DFT results

With hybrid DFT (HSE06), we obtain for H4MgCdO4 (space group C2/m) (remark: doubtful: it includes the strain energy of another functional's geometry) an energy of mixing ΔE_mix (reference states: H2CdO2 and H2MgO2, both in space group P-3m1) of 15.54 meV/atom.